First-principles data

sodium perrhenate (NaReO4) (P3121, trigonal) was studied in r2SCAN, where its magnetic moment equals 0.00 μ_B/atom.